DFT results

La2Co3O9 (space group P-3m1) was studied in r2SCAN, where its bulk modulus B_0 equals 179 GPa.

vacancy-ordered double perovskite cesium hexabromoplatinate was studied in r²SCAN+rVV10, where its bulk modulus B_0 equals 15 GPa.

Within r2SCAN, monoclinic AuO (space group P2_1/c) is found to have a magnetic moment of 0.0 μB per atom.

orthorhombic YIr2B2 (space group Fddd) was studied in r2SCAN, where its bulk modulus B_0 equals 210 GPa.

Within RPBE against the same mixture, rhombohedral Y2Rh3Si (space group R-3m) (compare: mixture) is found to have a RPBE reaction energy for formation from the competing phases of 26 meV atom⁻¹.

Within PBE, Li2VCoAs2 (space group P-4m2) is found to have a density ρ of 4.95 g cm⁻³, a decomposition energy ΔE_d (compound minus competing phases) of 22 meV atom⁻¹, a cohesive energy E_c of 3.80 eV per atom and a N(E_F) of 0.34 per eV per atom.

cubic NiCSe (space group P2_13) (no spin) was studied in PBE, where its density ρ equals 6.87 g cm⁻³, its cohesive energy E_c equals 4.39 eV per atom and its N(E_F) equals 0.12 per eV per atom.

tetragonal HfNb2Ge2 (space group P4/mbm) was studied in r2SCAN, where its shear modulus equals 107 GPa and its elastic modulus equals 267 GPa.